- bare silicon (001) surface with a 2×1 reconstruction, band of the Ge-B stretch of BH2 bonded to two Ge (mixed with the skeletal bend at Ge bonded to B, Ge and two Si; the lower in wavenumber of 2 such; one mode per cell) at the reacting site after the step BH3(g) → BH2* + H* (at the two atoms of one dimer (bare Ge and bare Ge)), slab model with a cell area of 2.4 nm²: DFT (PBEsol) (remark: not checked against measurements; the product may have lower forms) IR band intensity per simulation cell (electric field along the surface normal) 0.0 km/mol
- one additional H atom incorporated in an amorphous Ti35Al15N50 matrix, averaged over cells, 50% occupancy of the most stable site in equilibrium with ideal H2 gas: RPBE on rescaled r²SCAN geometries (remark: not checked against measurements; a learned potential made the glass) decimal logarithm of the gas-phase pressure in bar at 25 °C -5.3, decimal logarithm of the gas-phase pressure in bar at 100 °C -2.9, decimal logarithm of the gas-phase pressure in bar at 400 °C 1.6
- gas-phase dissociative electron attachment e⁻ + SnMeI2 → SnI2⁻ + CH3: PBE0-D3(BJ)//ωB97X-D3(BJ) (remark: not checked against measurements) 0 K thermochemical threshold energy -0.79 eV
- gaseous Ir(CO)(NH3), name: ammine(carbonyl)iridium: ωB97M-V without VV10//ωB97X-D3(BJ) (remark: not checked against measurements) mean static electronic polarisability 10.8 Å³
- amorphous indium gallium oxide (3:1 In:Ga) with one O replaced by N, site-averaged: DFT (r2SCAN) (remark: a learned potential made the glass; not checked against measurements, and a related check on crystals missed; the sites that gave a value needn't be typical) reaction energy ΔE for V_O (charge 0) + ½N2 → filled site (charge -1) with EF at the conduction band minimum (negative if favourable) 0.50 eV
- cleavage of the Si–O bond by aqueous OH⁻ in the Si(OSiH3)2F-OSiH3 cluster model of SiO2, extra explicit waters: 3, etchant: 1 M, mechanism: associative: B3LYP-D4/C-PCM (remark: this method missed its lab check) free energy difference at 25 °C between the two points that fix the ωB97M-V barrier (upper minus lower) 39.4 kJ/mol
- gas-phase formation of Ta(CH3)Br4 and Al(CH3)2Br from TaBr5 and Al(CH3)3 via ligand exchange: ωB97M-V//ωB97X-D3(BJ) (remark: not checked against measurements) reaction enthalpy ΔHr (298 K) -47.3 kJ/mol, reaction Gibbs free energy (T = 100 °C, p = 1 bar) -55.4 kJ/mol, reaction Gibbs free energy (T = 200 °C, p = 1 bar) -57.8 kJ/mol, reaction Gibbs free energy (T = 300 °C, p = 1 bar) -60.3 kJ/mol, reaction Gibbs free energy (T = 400 °C, p = 1 bar) -62.7 kJ/mol
- amorphous phase of In-Ga-Zn-O with 2:1:3 cation stoichiometry, Zn atom (neighbours O at 1.85, 1.95 and 2.01 Å; nearest metal Zn at 3.03 Å; 3.72 Å from the defect) at an O vacancy holding one H (charge 0; as H on metal; the missing O was bonded to 3 In and 1 Zn; nearest metals In at 2.0 Å, In at 2.1 Å, Zn at 2.4 Å, Zn at 3.2 Å and Zn at 3.2 Å): HSE06 on r²SCAN geometries (remark: a learned potential made the glass; it may ionize in a larger cell; this form is never the stable one in HSE06) Ns↑ − Ns↓ in the atom's PAW sphere 0.032 electrons, np↑ − np↓ within the atomic PAW sphere 0.034 electrons, d-orbital spin population in the atom's PAW sphere 0.011 electrons